Calculated properties

crystal	symmetry	system	method	result
ZnCu2Ir	Cmcm, No. 63	(100) facet	DFT (r2SCAN)	work function Φ 4.8 eV
Pb3O5	Cmce, No. 64	-	hybrid DFT (HSE06)	calculated smallest direct band-gap energy Eg,dir 1.93 eV
Nb2TiHfC4	Cmmm, No. 65	-	DFT (r2SCAN)	density 8.48 g/cm^3; energy relative to competing phases 17 meV/atom; atomisation energy per atom 7.64 eV per atom; electronic density of states at the Fermi level N(EF) 0.29 per eV per atom
hexagonal Laves phase Ir2Mg	-	(10-11) facet	DFT (r2SCAN)	surface energy γ 1.9 J m⁻²